Calculated properties

Task: estimate the harmonic transition-state theory on r²SCAN+rVV10//rev-vdW-DF2 result for Si2(a) → 2 Si(a), NiAl(110), Al/Ni termination (remark: the same calculation in rev-vdW-DF2 missed its lab check on barriers; the saddle has no imaginary mode on a rigid slab).
Answer: log10(k1/s⁻¹), forward step, T = 200 °C 8.6, log10(k1/s⁻¹), forward step, T = 300 °C 9.3, log10(k1/s⁻¹), forward step, T = 400 °C 9.8 and log10 of the reverse reaction rate per site in s⁻¹ at unit coverages and 300 °C 12.3

Task: estimate the harmonic transition-state theory on optB88-vdW//rev-vdW-DF2 result for the Ru(0001) surface reaction step Al(CH3)2(s) + RuCl4(s) → Al(CH3)2Cl(s) + RuCl3(s), with (s) denoting an adsorbed surface species (remark: the same calculation in rev-vdW-DF2 missed its lab check on barriers; only an estimate, as no saddle converged).
Answer: common logarithm of the rate constant of the forward reaction in s⁻¹ per site, at 200 °C and unit coverages 7.7, common logarithm of the rate constant of the forward reaction in s⁻¹ per site, at 300 °C and unit coverages 8.5, common logarithm of the rate constant of the forward reaction in s⁻¹ per site, at 400 °C and unit coverages 9.1 and log10 of the reverse reaction rate per site in s⁻¹ at unit coverages and 300 °C 11.6

Task: estimate the harmonic transition-state theory on optB88-vdW//rev-vdW-DF2 result for the reaction Ir(CH2CHCCH2)* → Ir* + CH2CHCCH2* on Ir(211) (remark: the same calculation in rev-vdW-DF2 missed its lab check on barriers; the saddle is mainly another motion than the bond's breaking).
Answer: log10(k1/s⁻¹), forward step, T = 200 °C 3.8, log10(k1/s⁻¹), forward step, T = 300 °C 5.5, log10(k1/s⁻¹), forward step, T = 400 °C 6.7 and log10 of the reverse reaction rate per site in s⁻¹ at unit coverages and 300 °C 5.8

Task: estimate the harmonic transition-state theory on RPBE//rev-vdW-DF2 result for the fragmentation of surface-bound Ta(cyclo[CCHCHCHCH]) into Ta and cyclo[CCHCHCHCH] adsorbates on aluminum-terminated Al3Ta(110) (remark: only an estimate, as no saddle converged).
Answer: log10(k1/s⁻¹), forward step, T = 200 °C -13.0, log10(k1/s⁻¹), forward step, T = 300 °C -8.4, log10(k1/s⁻¹), forward step, T = 400 °C -5.1 and log10 of the reverse reaction rate per site in s⁻¹ at unit coverages and 300 °C 9.1

Task: estimate the harmonic transition-state theory on RPBE//rev-vdW-DF2 result for the reaction cyclo[C(CH2CH3)(O)CHCHCHCHCH]* → PhEt* + O* on Mo(321) (PhEt: ethylbenzene).
Answer: log10(k1/s⁻¹), forward step, T = 200 °C 7.2, log10(k1/s⁻¹), forward step, T = 300 °C 8.2, log10(k1/s⁻¹), forward step, T = 400 °C 8.9 and log10 of the reverse reaction rate per site in s⁻¹ at unit coverages and 300 °C -5.6

Task: estimate the harmonic transition-state theory on RPBE//rev-vdW-DF2 result for CHCHCO(ads) → CHCHC(ads) + O(ads) on the Rh(211) surface.
Answer: log10(k1/s⁻¹), forward step, T = 200 °C 1.5, log10(k1/s⁻¹), forward step, T = 300 °C 3.4, log10(k1/s⁻¹), forward step, T = 400 °C 4.8 and log10 of the reverse reaction rate per site in s⁻¹ at unit coverages and 300 °C -0.8

Q: What does harmonic transition-state theory on optB88-vdW//rev-vdW-DF2 give for decomposition of surface-bound SiF3CH3 to CH3* and SiF3* on Ru/Si-terminated CsCl-type RuSi (110) (remark: the same calculation in rev-vdW-DF2 missed its lab check on barriers; DFT didn't follow the whole path)?
A: The log10(k1/s⁻¹), forward step, T = 200 °C is -2.8, the log10(k1/s⁻¹), forward step, T = 300 °C is -0.4, the log10(k1/s⁻¹), forward step, T = 400 °C is 1.2, the log10 of the reverse reaction rate per site in s⁻¹ at unit coverages and 300 °C is -0.4 and the log10 of the reactive sticking coefficient at 300 °C is -12.9.

Q: What does harmonic transition-state theory on optB88-vdW//rev-vdW-DF2 give for the reaction MoO* → Mo* + O* on Mo/Si-terminated tetragonal MoSi2(110) (remark: the same calculation in rev-vdW-DF2 missed its lab check on barriers; only an estimate, as no saddle converged)?
A: The log10(k1/s⁻¹), forward step, T = 200 °C is 5.2, the log10(k1/s⁻¹), forward step, T = 300 °C is 6.5, the log10(k1/s⁻¹), forward step, T = 400 °C is 7.4 and the log10 of the reverse reaction rate per site in s⁻¹ at unit coverages and 300 °C is 7.9.

Task: estimate the harmonic transition-state theory on optB88-vdW//rev-vdW-DF2 result for the decomposition of chemisorbed or physisorbed CH2CCCHCHCH to surface-bound CH2CCCHCHC and H on Al/Ir-terminated IrAl(110) (remark: the same calculation in rev-vdW-DF2 missed its lab check on barriers).
Answer: log10(k1/s⁻¹), forward step, T = 200 °C 5.2, log10(k1/s⁻¹), forward step, T = 300 °C 6.6, log10(k1/s⁻¹), forward step, T = 400 °C 7.7 and log10 of the reverse reaction rate per site in s⁻¹ at unit coverages and 300 °C 5.2

Q: What does harmonic transition-state theory on RPBE//rev-vdW-DF2 give for the reaction cyclo[CH(SiH2)CHCHCHCH]* → (Cp)* + SiH2* on Ni/Si-terminated NiSi(010) (axes b < a < c)?
A: The log10(k1/s⁻¹), forward step, T = 200 °C is 7.2, the log10(k1/s⁻¹), forward step, T = 300 °C is 8.3, the log10(k1/s⁻¹), forward step, T = 400 °C is 9.1 and the log10 of the reverse reaction rate per site in s⁻¹ at unit coverages and 300 °C is 4.1.

Q: What does harmonic transition-state theory on optB88-vdW//rev-vdW-DF2 give for the reaction Ru(acac)2(CO)* → Ru(acac)(CO)* + acac* on Al-terminated RuAl(100) (acac: acetylacetonate) (remark: the same calculation in rev-vdW-DF2 missed its lab check on barriers; no saddle was found on the path)?
A: The log10(k1/s⁻¹), forward step, T = 200 °C is 8.4, the log10(k1/s⁻¹), forward step, T = 300 °C is 9.2, the log10(k1/s⁻¹), forward step, T = 400 °C is 9.7 and the log10 of the reverse reaction rate per site in s⁻¹ at unit coverages and 300 °C is 7.7.

Task: estimate the harmonic transition-state theory on rev-vdW-DF2 result for iodine transfer from adsorbed SiIOCH(CH2N(CH3)2)(CH3) to the Ni-terminated δ-Ni2Si(100) surface (b < a < c cell) leaving adsorbed SiOCH(CH2N(CH3)2)(CH3) (remark: this method missed its lab check on barriers; the saddle is mainly another motion than the bond's breaking).
Answer: log10(k1/s⁻¹), forward step, T = 200 °C 10.7, log10(k1/s⁻¹), forward step, T = 300 °C 11.0, log10(k1/s⁻¹), forward step, T = 400 °C 11.2 and log10 of the reverse reaction rate per site in s⁻¹ at unit coverages and 300 °C 7.0

Task: estimate the harmonic transition-state theory on RPBE//rev-vdW-DF2 result for the reaction TiCpCl3* → Ti(cyclo[CCHCHCHCH])Cl3* + H* on Si-terminated C54-TiSi2(111) (remark: the reactant is unbound in this method, so this means little).
Answer: log10(k1/s⁻¹), forward step, T = 200 °C -0.2, log10(k1/s⁻¹), forward step, T = 300 °C 2.0 and log10(k1/s⁻¹), forward step, T = 400 °C 3.6

Task: estimate the harmonic transition-state theory on optB88-vdW//rev-vdW-DF2 result for SiI3CH3(ads) → SiI2CH3(ads) + I(ads) on the Cu(111) surface (remark: the same calculation in rev-vdW-DF2 missed its lab check on barriers).
Answer: log10(k1/s⁻¹), forward step, T = 200 °C 12.5, log10(k1/s⁻¹), forward step, T = 300 °C 12.6, log10(k1/s⁻¹), forward step, T = 400 °C 12.7, log10 of the reverse reaction rate per site in s⁻¹ at unit coverages and 300 °C 7.3 and log10 of the reactive sticking coefficient at 300 °C 0.0

Task: estimate the harmonic transition-state theory on rev-vdW-DF2 result for WOF(ads) → WO(ads) + F(ads) on the W(110) surface (remark: this method missed its lab check on barriers).
Answer: log10(k1/s⁻¹), forward step, T = 200 °C -0.6, log10(k1/s⁻¹), forward step, T = 300 °C 1.7, log10(k1/s⁻¹), forward step, T = 400 °C 3.3 and log10 of the reverse reaction rate per site in s⁻¹ at unit coverages and 300 °C 10.9

Task: estimate the harmonic transition-state theory on RPBE//rev-vdW-DF2 result for the elementary step SiClN(C(CH3)(NCH(CH3)2))(CH(CH3)2)* → SiN(C(CH3)(NCH(CH3)2))(CH(CH3)2)* + Cl* over NiSi2(111) with Si termination.
Answer: log10(k1/s⁻¹), forward step, T = 200 °C 7.3, log10(k1/s⁻¹), forward step, T = 300 °C 8.3, log10(k1/s⁻¹), forward step, T = 400 °C 8.9 and log10 of the reverse reaction rate per site in s⁻¹ at unit coverages and 300 °C 4.3

Task: estimate the harmonic transition-state theory on r²SCAN+rVV10//rev-vdW-DF2 result for the reaction Ti(NH3)I2* → Ti(NH2)I2* + H* on N/Ti-terminated TiN(100) (remark: the same calculation in rev-vdW-DF2 missed its lab check on barriers).
Answer: log10(k1/s⁻¹), forward step, T = 200 °C 7.4, log10(k1/s⁻¹), forward step, T = 300 °C 8.2, log10(k1/s⁻¹), forward step, T = 400 °C 8.7 and log10 of the reverse reaction rate per site in s⁻¹ at unit coverages and 300 °C 1.9

Task: estimate the harmonic transition-state theory on RPBE//rev-vdW-DF2 result for the decomposition of chemisorbed or physisorbed CHNH2 to surface-bound CHNH and H on Co/Si-terminated CoSi2(110).
Answer: log10(k1/s⁻¹), forward step, T = 200 °C 3.9, log10(k1/s⁻¹), forward step, T = 300 °C 5.5, log10(k1/s⁻¹), forward step, T = 400 °C 6.7 and log10 of the reverse reaction rate per site in s⁻¹ at unit coverages and 300 °C 3.0

Task: estimate the harmonic transition-state theory on rev-vdW-DF2 result for PtCl(CO)(ads) → PtCl(ads) + CO(ads) on PtSi(011) with Si termination, axes b < a < c (remark: this method missed its lab check on barriers).
Answer: log10(k1/s⁻¹), forward step, T = 200 °C -1.1, log10(k1/s⁻¹), forward step, T = 300 °C 1.3, log10(k1/s⁻¹), forward step, T = 400 °C 3.1 and log10 of the reverse reaction rate per site in s⁻¹ at unit coverages and 300 °C 9.8

Q: What does harmonic transition-state theory on r²SCAN+rVV10//rev-vdW-DF2 give for CHCHCHCHCHO(ads) → CCHCHCHCHO(ads) + H(ads) on the Ni(111) surface (remark: the same calculation in rev-vdW-DF2 missed its lab check on barriers)?
A: The log10(k1/s⁻¹), forward step, T = 200 °C is 6.7, the log10(k1/s⁻¹), forward step, T = 300 °C is 7.9, the log10(k1/s⁻¹), forward step, T = 400 °C is 8.8 and the log10 of the reverse reaction rate per site in s⁻¹ at unit coverages and 300 °C is 8.0.

Task: estimate the harmonic transition-state theory on rev-vdW-DF2 result for SiF2CH3* → SiFCH3* + F* on the Si-terminated NbSi2(10-12) surface (remark: this method missed its lab check on barriers).
Answer: log10(k1/s⁻¹), forward step, T = 200 °C 8.7, log10(k1/s⁻¹), forward step, T = 300 °C 9.4, log10(k1/s⁻¹), forward step, T = 400 °C 9.9 and log10 of the reverse reaction rate per site in s⁻¹ at unit coverages and 300 °C 11.3